We ran r2SCAN+rVV10 on the added Ir atom (originally bonded to 3 Ir) carrying 2 Cl and 1 CO on Ir(111) + adatom (surface area of 1.59 nm² per cell) (remark: a state may be metastable) and found that its net Bader charge on the Ir atom is 0.52 e, its total ligand charge from Bader analysis is -1.01 e, its outward shift of the Ir atom is 0.15 Å, its minimum Ir-surface bond length is 2.54 Å and its number of remaining Ir–surface bonds is 3.
We ran harmonic transition-state theory on RPBE//rev-vdW-DF2 on the surface reaction AlH(N(CH$_3$)$_3$)(ads) → AlH(ads) + N(CH$_3$)$_3$(ads) on W(110) and found that its log₁₀ of the forward rate constant k$_f$ (s⁻¹) at 200 °C is 0.2, its log₁₀ of the forward rate constant k$_f$ (s⁻¹) at 300 °C is 2.5, its log₁₀ of the forward rate constant k$_f$ (s⁻¹) at 400 °C is 4.1 and its log10 of the reverse rate constant in s⁻¹ at 300 °C, per site at unit coverages is 10.4.
We ran a collision-limit estimate on ωB97M(2)//PBE0-D3(BJ) on the gas-phase reaction La(tBu)3 → La(tBu)2 + tBu (remark: not checked against measurements) and found that its log10 of an upper bound on the high-pressure rate constant in s⁻¹ at 200 °C is -5.4, its log10 of an upper bound on the high-pressure rate constant in s⁻¹ at 300 °C is -0.9 and its log10 of an upper bound on the high-pressure rate constant in s⁻¹ at 400 °C is 2.2.
We ran transition-state theory on HSE06-D3(BJ)//r2SCAN+rVV10 on the reaction [C2H3O2]* + MoF6 → F* + [C2H3O2]MoF5 at a full inhibitor layer of acetic acid (bound by AcOH + NH2* → C2H3O2* + NH3; 4.3 per nm²) on amorphous Si$_3$N$_4$ with surface densities of 4.3 NH$_2$ and 4.3 NH per nm² (1.16 nm² supercell, gas pressure 10 Pa) (remark: not checked against measurements; from a constrained structure, not a true saddle; its edge-sharing tetrahedra may be unusually reactive; its electronic state is in doubt; one patch of a glass that a learned potential made; the slab has a lower form; with estimated vibrations) and found that its lg(k/s⁻¹) for the reaction starting from the adsorbed state, 400 °C is 3.1.
We ran HSE06 hybrid DFT on the Li$_\text{i}$ defect in magnesium oxide (#225) (defect charge of +1) and found that its shortest Li–O distance around Li (×4) is 1.78 Å, its longitudinal force constant Φ$_L$(Li–O) for the 4 O atoms nearest to Li is 5.6 eV/Å², its shortest Li–Mg distance around Li (×4) is 2.06 Å and its longitudinal force constant Φ$_L$(Li–Mg) for the 4 Mg atoms nearest to Li is 5.8 eV/Å².
When S on O's site in monoclinic HfO2 (P21/c) (charge 0, at a 3-fold site of O, C1 symmetry, atom: the defect's S, with 3 Hf and 5 O as neighbours) is calculated with RPBE at r2SCAN's lattice, the Einstein frequency along the stiffest axis (all other atoms fixed) is 507 cm-1.
We ran r2SCAN+rVV10 on rescaled rev-vdW-DF2 geometries on outward diffusion of N at the Mo(110) surface (1.8 N atoms/nm², from its most stable site up to 2.15 Å deep to that on the surface) and found that its overall activation barrier E$_a$ (not ZPE-corrected) is 0.37 eV.
We ran r2SCAN+rVV10 on a C atom (in CH3; bonded to 3 H, and to 3 Ru of the surface) of reacted Hf(MeCp)2Me(OMe) (split into C13H17HfO (on Ru) and CH3 (on Ru)) on pristine ruthenium (0001) substrate (adsorbed at a surface density of 0.63 × 10¹⁴ per cm²) (remark: other products may be lower) and found that its C-H bond length (min) is 1.11 Å, its longest C–H bond is 1.12 Å, its shortest C–Ru_surf bond distance is 2.22 Å, its maximum C–Ru bond distance to the substrate is 2.33 Å and its z − z(top heavy atom of the adsorbate-free surface) is 1.7 Å.
When the F$_\text{i}$–W$_\text{In}$ center in IGZO (#10) (Ga and Zn ordered in rows, charge +2, on the In site with 6 O at 2.17 to 2.23 Å, atom: O with 1 W at 1.75 Å, 1 Zn at 2.08 Å and 1 F at 2.24 Å, 1.8 Å from the defect) is calculated with r2SCAN ΔSCF (remark: such values missed their lab check), the oxygen 1s core-electron binding energy minus its value at the same site in the defect-free lattice is 1.22 eV, the O 1s BE shift referenced to the mean over O sites in the pristine host is 0.98 eV, the O 1s BE shift due to initial-state effects, relative to the same lattice site in the pristine bulk is 1.47 eV and the screening contribution to the O 1s binding-energy shift with respect to the corresponding site in the pristine crystal is -0.25 eV.
When gaseous PtBr⁺ (triplet, cation of: platinum monobromide) is calculated with r2SCAN-D4//ωB97X-D3(BJ) (remark: the singlet is spin-contaminated, so the true gap is probably about twice this), the singlet energy relative to the triplet (without ZPE) is 0.10 eV.
We ran transition-state theory on PBEsol with r2SCAN+rVV10's prefactor on a single Cu adatom at a close-packed step of Cu(100) (remark: the same calculation in r2SCAN+rVV10 missed its lab check on barriers) and found that its hop frequency per pathway along the bottom of the step at 25 °C is 1.1e+06 s⁻¹, its hop frequency per pathway along the bottom of the step at 100 °C is 2.2e+07 s⁻¹, its hop frequency per pathway along the bottom of the step at 250 °C is 7e+08 s⁻¹ and its hop frequency per pathway along the bottom of the step at 400 °C is 4.8e+09 s⁻¹.
We ran ωB97M-V/SMD//B3LYP-D4 on the second transition state in the aqueous cleavage of the B-N bond of B(NH2)(OH)-NHB(NH2)2 (a cluster model of boron nitride) by OH⁻ (3 further explicit waters, etchant at 1 mol/L, associative path; at this point: H transfer) and found that its B(central)–N(leaving) Wiberg index is 0.66, its IAO atomic charge at the B centre is 0.81 e and its charge of the departing N atom in the intrinsic atomic orbital basis is -0.80 e.
We ran HSE06 ΔSCF on r2SCAN+rVV10 geometries on a Sn atom (in C4H12N2Sn, which has no bond to the surface; bonded to 2 N) of reacted Sn(NMe2)4 (split into C7H21N3Sn (with CH3 from the slab, with no bond to the surface) and C2H6N (on Si)) on (101) surface of α-cristobalite SiO$_2$ with Si-CH$_3$ groups at a coverage of 4.9 nm⁻² (adsorbed at a surface density of 0.61 × 10¹⁴ per cm²) (remark: its lab check passed, but had no case like this; its calibration, in a metal, may not carry over; other products may be lower) and found that its Sn 3d5/2 binding energy (referenced to the vacuum level of the adsorbate-free surface, calibrated to one measured line) is 490.26 eV.
When a-InGaZnO (In:Ga:Zn = 4:2:3) with one O atom replaced by N (first shell of the O site before the defect is introduced: Ga at 1.85 Å, Zn at 1.87 Å, In at 2.14 Å) is calculated with HISS (remark: a learned potential made the glass; not checked against measurements, and a related check on crystals missed; a single hole may be bound too weakly; one site in one model), the (0/+1) CTL below the CBM is 1.35 eV, the (-1/0) CTL below the CBM is 0.70 eV, the (0/+1) CTL above the VBM is 1.63 eV and the (-1/0) CTL above the VBM is 2.28 eV.
We ran B2GP-PLYP-D3(BJ)//ωB97X-D3(BJ) on the gas-phase dissociative ionization e⁻ + SnHMe2 → SnMe2 + H⁺ + 2 e⁻ (remark: not checked against measurements) and found that its thermodynamic energy threshold E$_{thr}$ at 0 K is 15.41 eV.
When InGaZnO$_4$ (space group R3m) doped with 3.1×10²¹ cm⁻³ Sn on 25% of the In sites (Ga and Zn ordered into separate layers, periodic impurities in the neutral charge state, lattice vectors from r2SCAN before doping, SOC off) is calculated with LAK on r2SCAN geometries (remark: not checked against measurements), the Fermi energy measured from the bottom of the conduction band for rigid filling of the undoped host bands with as many electrons is 1.952 eV and the Fermi-level density of states N(E$_F$) for the same number of electrons in rigid host bands is 3.4e+21 per eV per cm³.